Computed values

low-density a-InGaZnO4 (ρ = 4.75 g/cm³), O atom (bonded to 1 In and 2 Zn; 3.32 Å from the defect) at interstitial H (charge -1; as H on metal; nearest metals In at 1.7 Å, Zn at 3.2 Å, Ga at 3.4 Å, Ga at 3.7 Å and Zn at 3.8 Å)
functional: LAK on r2SCAN geometries
remark: such values missed their lab check; a learned potential made the glass; usually not the lowest form at this charge
¹⁷O QCC (C_Q): 3.89 MHz